| formula | symmetry | system | functional | total magnetic moment per atom [μ_B/atom] |
|---|---|---|---|---|
| CoMo₅Ti₂ | Pmmm, No. 47 | +3% uniaxial strain parallel to [100] | HSEsol | 0.16 |
| CGaMnNb | P6̄m2, No. 187 | - | HSEsol | 0.78 |
| Co₅Ge₃ | Cmmm, No. 65 | biaxial ε∥ = +1.2%, (010) plane | DFT (PBEsol) | 0.10 |
| CuKS₃U | Cmcm, No. 63 | - | PBEsol+SOC | 0.28 |
| Fe2InSi | P4/mmm | spins alternating (100) planes | HSE06 hybrid DFT | 0.00 |
| Co₃W | P4/mmm, No. 123 | - | MGGAC | 1.12 |
| CuFeGe | Cmcm, No. 63 | - | DFT (PBEsol) | 0.00 |
| Co₆NbSc₄Ta | I4/mmm, No. 139 | - | HSE12s | 0.40 |